Computed values

compound & symmetry & case & method & remark & result \\
\hline
Fe5Pt4Ni & Pmmm & +2.4% biaxial strain in the (001) plane & r2SCAN meta-GGA & - & cell volume per atom 13.9 A^3/atom \\
LiMgPtPb & F-43m & - & DFT (PBEsol) & - & C44 52.76 GPa; polycrystalline Poisson's ratio ν (Hill average) 0.332; polycrystalline longitudinal elastic wave velocity v_l 3.471 km/s; transverse acoustic velocity v_T in polycrystalline form 1.742 km/s; Debye temperature from elastic wave velocities 223.2 K \\
ScAuGa & Imm2 & - & TM & doubtful: it includes the strain energy of another functional's geometry & E_f -0.73 eV per atom \\
MnBO3 & R-3c & - & SevenNet-l3i5 (machine-learned potential) & - & cell volume per atom 9.5 A^3/atom \\